With r²SCAN, we obtain for Al on Ga's site next to F on O's site in InGaZnO4 (P2/m) (Ga and Zn ordered in rows, charge +1, on the O site with 1 Ga at 1.94 Å and 3 In at 2.21 to 2.23 Å) a Bader charge of Ga (one atom 3.8 Å from the defect's centre) of 1.92 e, a Bader charge of O (one atom 3.8 Å from the defect's centre) of -1.29 e and a Bader charge of Zn (mean over 2 atoms 3.9 Å from the defect's centre) of 1.33 e.